initially unpassivated copper (110) surface with bromine adsorbed to an areal density of 8.4 atoms/nm², removal of one surface atom as CuBr2(g), 0.72 nm² surface cell by RPBE//r2SCAN+rVV10 (remark: not checked against measurements; an upper bound) => removal energy at the easiest site found, with any ligands taken from the surface 0.74 eV
restructured amorphous InGaZnO4 surface bearing OH groups following uptake of 5.2 HF per nm², removal of one surface atom as ZnF2(g), 1.16 nm² surface cell by rev-vdW-DF2//r2SCAN+rVV10 (remark: not checked against measurements; a rebuilt layer, which a real surface needn't reach; an upper bound; one patch of a glass that a learned potential made) => removal energy at the easiest site found, with any ligands taken from the surface 2.90 eV
α-quartz SiO2(0001) with 9.7 OH per nm² before adsorption, all in geminal Si(OH)2 pairs, after taking up 0.7 HCl per nm², removal of one surface atom as H2O(g), 1.44 nm² surface cell by rev-vdW-DF2//r2SCAN+rVV10 (remark: not checked against measurements; an upper bound) => removal energy at the easiest site found, with any ligands taken from the surface 0.84 eV
Si(110), with one H on each top Si atom, after adsorbing 9.6 H per nm², removal of one surface atom as SiH3(g), 1.25 nm² cell by r2SCAN+rVV10 (remark: not checked against measurements; a rebuilt layer, which a real surface needn't reach; an upper bound) => removal energy at the easiest site found, with any ligands taken from the surface 3.20 eV
initially bare In2O3(111) slab in the bixbyite structure with 6.8 O/nm² removed and 2 Cl added in place of each, removal of one surface atom as InCl3(g), 1.78 nm² surface cell by HSE06//r2SCAN+rVV10 (remark: not checked against measurements; a rebuilt layer, which a real surface needn't reach; an upper bound) => removal energy at the easiest site found, with any ligands taken from the surface 0.67 eV
β-Si3N4(0001) with 6.0 NH2 and 6.0 NH per nm², after replacing 6.0 NH2 per nm² by Cl, removal of one surface atom as SiCl4(g), 1.50 nm² cell by HSE06//r2SCAN+rVV10 (remark: not checked against measurements; an upper bound) => removal energy at the easiest site found, with any ligands taken from the surface 7.38 eV
initially bare MgO(100), after replacing 2.8 O per nm² by 2 F each, removal of one surface atom as MgF2(g), 1.41 nm² cell by HSE06//r2SCAN+rVV10 (remark: not checked against measurements; a rebuilt layer, which a real surface needn't reach; an upper bound) => removal energy at the easiest site found, with any ligands taken from the surface 4.72 eV
initially bare RuAl(110), after adsorbing 8.0 I per nm², removal of one surface atom as Ru(g), 1.00 nm² cell by RPBE//r2SCAN+rVV10 (remark: not checked against measurements; an upper bound; r2SCAN+rVV10's magnetism here may be an artefact) => removal energy at the easiest site found, with any ligands taken from the surface 6.41 eV
hydroxylated α-Al2O3(0001), with 15.3 bridging OH per nm², after replacing 15.3 OH per nm² by F, removal of one surface atom as AlF3(g), 1.37 nm² cell by rev-vdW-DF2//r2SCAN+rVV10 (remark: not checked against measurements; an upper bound) => removal energy at the easiest site found, with any ligands taken from the surface 3.89 eV
rearranged, fluorinated (-111) surface of monoclinic ZrO2 with fluorine on it, after adsorbing 1.5 molecules of HF per square nanometer, removal of one surface atom as ZrF4(g), 1.33 nm² surface cell by rev-vdW-DF2//r2SCAN+rVV10 (remark: not checked against measurements; an upper bound) => removal energy at the easiest site found, with any ligands taken from the surface 2.19 eV
Mo(110), with half a layer of O in threefold hollows (2×1), after adsorbing 21.5 F per nm², removal of one surface atom as MoOF4(g), 1.12 nm² cell by RPBE//r2SCAN+rVV10 (remark: not checked against measurements; a rebuilt layer, which a real surface needn't reach; an upper bound) => removal energy at the easiest site found, with any ligands taken from the surface 0.59 eV
initially bare monoclinic HfO2(-111), after adsorbing 10.7 HBr per nm², removal of one surface atom as HfBr4(g), 1.31 nm² cell by HSE06//r2SCAN+rVV10 (remark: not checked against measurements; a rebuilt layer, which a real surface needn't reach; an upper bound) => removal energy at the easiest site found, with any ligands taken from the surface 1.51 eV
4H-SiC(0001), with one H on each top Si atom, after adsorbing 12.2 H per nm², removal of one surface atom as SiH3(g), 0.98 nm² cell by r2SCAN+rVV10 (remark: not checked against measurements; a rebuilt layer, which a real surface needn't reach; an upper bound; on the hexagonally stacked one of this polytype's two terraces) => removal energy at the easiest site found, with any ligands taken from the surface 3.17 eV
F-covered diamond(100) at 19.8 F atoms/nm², starting from the clean (2×1) symmetric-dimer surface, removal of one surface atom as CF3(g), 1.01 nm² surface cell by rev-vdW-DF2//r2SCAN+rVV10 (remark: not checked against measurements; a rebuilt layer, which a real surface needn't reach; an upper bound; r2SCAN+rVV10's magnetism here may be an artefact; this coverage is unstable against its neighbours, or a lower structure was missed) => removal energy at the easiest site found, with any ligands taken from the surface 0.98 eV
Si0.5Ge0.5(100), with OH on each dimer's Si and H on its Ge, on alternate sides of the row, after replacing 0.8 OH per nm² by F, removal of one surface atom as SiF(g), 1.23 nm² cell by rev-vdW-DF2//r2SCAN+rVV10 (remark: not checked against measurements; an upper bound; one random arrangement of the alloy) => removal energy at the easiest site found, with any ligands taken from the surface 5.41 eV
(2×2) phase of oxygen on Ru(0001) (0.25 monolayer, threefold hcp sites) after fluorine adsorption to a coverage of 15.9 atoms nm⁻², removal of one surface atom as RuO2F2(g), 1.01 nm² surface cell by RPBE//r2SCAN+rVV10 (remark: not checked against measurements; a rebuilt layer, which a real surface needn't reach; an upper bound) => removal energy at the easiest site found, with any ligands taken from the surface 1.43 eV
F-substituted rutile TiO2(110) (initially bare, 5.2 O/nm² replaced, 2 F per O), removal of one surface atom as TiF4(g), 1.15 nm² surface cell by r2SCAN+rVV10 (remark: not checked against measurements; an upper bound; sensitive to the slab's thickness) => removal energy at the easiest site found, with any ligands taken from the surface 4.12 eV
initially unpassivated aluminum (111) surface with fluorine adsorbed to an areal density of 21.8 atoms/nm², removal of one surface atom as AlF3(g), 0.83 nm² surface cell by r2SCAN+rVV10 (remark: not checked against measurements; a rebuilt layer, which a real surface needn't reach; an upper bound) => removal energy at the easiest site found, with any ligands taken from the surface 3.79 eV
restructured hydroxylated hexagonal La2O3(0001) carrying OH, following ligand exchange of 7.5 OH nm⁻² for Cl, removal of one surface atom as LaCl3(g), 1.20 nm² surface cell by HSE06//r2SCAN+rVV10 (remark: not checked against measurements; a rebuilt layer, which a real surface needn't reach; an upper bound) => removal energy at the easiest site found, with any ligands taken from the surface 4.12 eV
rearranged form of bare C54-TiSi2(001), after adsorbing 3.8 H per nm², removal of one surface atom as SiH4(g), 1.57 nm² surface cell by r2SCAN+rVV10 (remark: not checked against measurements; an upper bound) => removal energy at the easiest site found, with any ligands taken from the surface 1.26 eV
hydroxylated rutile SnO2(110), with 4.7 terminal OH and 4.7 bridging OH per nm², after replacing 4.7 OH per nm² by Cl, removal of one surface atom as SnCl4(g), 1.29 nm² surface cell by HSE06//r2SCAN+rVV10 (remark: not checked against measurements; an upper bound; sensitive to the slab's thickness) => removal energy at the easiest site found, with any ligands taken from the surface 5.45 eV
HCl-adsorbed Ge(100) (θ = 3.1 HCl/nm², clean starting surface: p(2×2), buckled dimers), removal of one surface atom as GeCl2(g), 1.28 nm² surface cell by HSE06//r2SCAN+rVV10 (remark: not checked against measurements; an upper bound) => removal energy at the easiest site found, with any ligands taken from the surface 4.07 eV
(010) surface of NiSi (indexed in Pnma with b as the shortest axis), initially clean, following adsorption of 10.6 iodine atoms per nm², removal of one surface atom as NiI2(g), 1.13 nm² surface cell by r2SCAN+rVV10 (remark: not checked against measurements; a rebuilt layer, which a real surface needn't reach; an upper bound; the starting surface has a lower form) => removal energy at the easiest site found, with any ligands taken from the surface 2.57 eV
AlN(10-10), with one OH on each top Al and one H on each top N, after adsorbing 1.1 HF per nm², removal of one surface atom as NH3(g), 0.93 nm² surface cell by rev-vdW-DF2//r2SCAN+rVV10 (remark: not checked against measurements; a rebuilt layer, which a real surface needn't reach; an upper bound; the starting surface has a lower form) => removal energy at the easiest site found, with any ligands taken from the surface 0.53 eV